## hydroxylated monoclinic HfO2(001), with 7.6 bridging OH per nm², after replacing 1.9 OH per nm² by Cl, 1.05 nm² cell
r²SCAN+rVV10 results
mean Bader charge before the modification (surface Hf bonded to 1 Cl of the added atoms): 2.69 e
mean Bader charge after the modification (surface Hf bonded to 1 Cl of the added atoms): 2.67 e
mean length of the intact back bonds to O before the modification (surface Hf bonded to 1 Cl of the added atoms): 2.086 Å
mean length of the intact back bonds to O after the modification (surface Hf bonded to 1 Cl of the added atoms): 2.098 Å